Calculations on the MgF2(101) (P42/mnm)/GaF3(11-20) (R-3c) interface with r2SCAN+rVV10 yield a separation work of 1.69 J m⁻², a shortest film–substrate distance of 1.93 Å and a dipole potential step across the interface of -1.84 eV.
Calculations on the K(110) (Im-3m)/HfB12(110) (Fm-3m) interface, fit 3 with r2SCAN+rVV10 yield a separation work of 1.29 J m⁻², a shortest film–substrate distance of 2.87 Å and a ΔΦ (K relative to HfB12) of -2.55 eV.
With r2SCAN+rVV10, we obtain for the NiAl(111) (Pm-3m)/In4Sn3O12(001) (P-1) interface, fit 2 (remark: this method failed a lab check: work of separation) a separation work of 2.78 J m⁻².
Calculations on P63/mmc Zr(10-11) on I4/mcm Nb5Ge3(110), fit 2 with r2SCAN+rVV10 yield a separation work of 3.77 J m⁻², a shortest film–substrate distance of 2.66 Å and a ΔΦ (Zr relative to Nb5Ge3) of -0.643 eV.
With r2SCAN+rVV10, we obtain for the MgAl2O4(110) (Fd-3m)/BaSrTi2O6(100) (I4mm) [perovskite (110)] interface a separation work of 2.76 J m⁻², a shortest film–substrate distance of 1.81 Å and a dipole potential step across the interface of 0.541 eV.
With r2SCAN+rVV10, we obtain for F-43m BeS(110) on R3m InGaZnO4(11-20) a separation work of 0.986 J m⁻², a shortest film–substrate distance of 1.54 Å and a dipole potential step across the interface of 1.39 eV.
With r2SCAN+rVV10, we obtain for Fm-3m CaSe(100) on Pm-3m Mg3NF3(100) a separation work of 0.995 J m⁻², a shortest film–substrate distance of 2.56 Å and a dipole potential step across the interface of 0.243 eV.
Calculations on P-6m2 ZrTe(10-11) on Fm-3m CaO(100), fit 2 with r2SCAN+rVV10 (remark: this method failed a lab check: work of separation) yield a separation work of 1.03 J m⁻².
Calculations on Pm-3m FeCo(110) on Pnma CaSnO3(001) with r2SCAN+rVV10 (remark: this method failed a lab check: work of separation) yield a separation work of 2.33 J m⁻².
Calculations on Fm-3m SrS(100) on Ia-3 Y2O3(110) with r2SCAN+rVV10 yield a separation work of 0.768 J m⁻², a shortest film–substrate distance of 2.49 Å and a dipole potential step across the interface of 0.420 eV.
With r2SCAN+rVV10, we obtain for the Sc2C(0001) (P-3m1)/MoSi2(110) (I4/mmm) interface a separation work of 3.28 J m⁻², a shortest film–substrate distance of 2.69 Å and a ΔΦ (Sc2C relative to MoSi2) of -0.120 eV.
With r2SCAN+rVV10, we obtain for the Pd(111) (Fm-3m)/In(110) (I4/mmm) interface a separation work of 3.15 J m⁻², a shortest film–substrate distance of 2.58 Å and a ΔΦ (Pd relative to In) of 1.18 eV.
Calculations on the Zr3Te(100) (I-4)/CaF2(110) (Fm-3m) interface with r2SCAN+rVV10 (remark: this method failed a lab check: work of separation) yield a separation work of 1.09 J m⁻².
With r2SCAN+rVV10, we obtain for Fm-3m NaBr(110) on C2/m BaBiO3(10-1) a separation work of 0.598 J m⁻², a shortest film–substrate distance of 2.20 Å and a dipole potential step across the interface of -0.568 eV.
Calculations on the BaF2(110) (Fm-3m)/CdS(110) (F-43m) interface with r2SCAN+rVV10 yield a separation work of 0.663 J m⁻², a shortest film–substrate distance of 2.30 Å and a dipole potential step across the interface of -2.03 eV.
Calculations on the Rb2SnCl6(110) (Fm-3m)/Lu2Ti2O7(110) (Fd-3m) interface with r2SCAN+rVV10 yield a separation work of 0.552 J m⁻², a shortest film–substrate distance of 2.82 Å and a dipole potential step across the interface of 0.333 eV.
Calculations on P6/mmm TaB2(10-11) on I-42d CuAlTe2(110) with r2SCAN+rVV10 (remark: this method failed a lab check: work of separation) yield a separation work of 1.14 J m⁻².
Calculations on the TiSi(210) (Pnma)/AlGaN2(110) (Pmc21) [wurtzite (10-10)] interface, fit 2 with r2SCAN+rVV10 (remark: this method failed a lab check: work of separation) yield a separation work of 2.09 J m⁻².
Calculations on the W(110) (Im-3m)/Sc2O3(110) (Ia-3) interface with r2SCAN+rVV10 (remark: this method failed a lab check: work of separation) yield a separation work of 1.81 J m⁻².
With r2SCAN+rVV10, we obtain for the AlAs(110) (F-43m)/Al2O3(100) (C2/m) interface, fit 2 a separation work of 0.306 J m⁻², a shortest film–substrate distance of 1.91 Å and a dipole potential step across the interface of 1.08 eV.
With r2SCAN+rVV10, we obtain for the MgCl2(0001) (P-3m1)/SrN2O6(111) (Pa-3) interface a separation work of 0.137 J m⁻², a shortest film–substrate distance of 3.09 Å and a dipole potential step across the interface of -0.0736 eV.
With r2SCAN+rVV10, we obtain for the Ta(110) (Im-3m)/PtGe(011) (Pnma) interface a separation work of 3.52 J m⁻², a shortest film–substrate distance of 2.55 Å and a ΔΦ (Ta relative to PtGe) of 0.135 eV.
With r2SCAN+rVV10, we obtain for Cmcm Zr3AlN(010) on 4H SiC(10-10) (remark: this method failed a lab check: work of separation) a separation work of 4.05 J m⁻².
Calculations on Ni(001) deposited on TaN-terminated TaN(0001) (ε-TaN type) with r2SCAN+rVV10 yield an ideal work of separation (W_sep) of 3.11 J m⁻², a min(W_sep, 2γ_metal) of 3.11 J m⁻², a wetting angle θ of 86.1 ° and a vertical distance across the interface of 1.87 Å.